BiAlO3 (R-3) by HSE06+D3(BJ) → formation energy -2.1 eV per atom
orthorhombic Li6TePo2 (#71) by PBEsol → formation energy -0.9 eV per atom
tetragonal AgNiTe (#129) by r2SCAN+rVV10 → formation energy 0.0 eV per atom
rhombohedral SrSb2HfO6 (#146) by MACE-MPA-0 (machine-learned potential) → formation energy -2.4 eV per atom
LiSrAs (P4/nmm) by SCAN (remark: doubtful: it includes the strain energy of another functional's geometry) → formation energy -1.2 eV per atom
rhombohedral GaIn3Ge4O14 (#166) by HSE06 → formation energy -1.6 eV per atom
tetragonal In4Sc3Lu (#139) by r2SCAN+SOC → formation energy -0.5 eV per atom
tetragonal Hg2MgTe3 (#119) by PBEsol → formation energy -0.4 eV per atom
hexagonal PtSrO3 (#186) by HSE06 → formation energy -1.5 eV per atom
cubic GaNiPdZr (#216) by SevenNet-0 (machine-learned potential) → formation energy -0.6 eV per atom
tetragonal Rh2RuTi3 (#123) by HSE06 → formation energy -0.9 eV per atom
tetragonal RuCs2O2Cl4 (#139) by r2SCAN → formation energy -1.5 eV per atom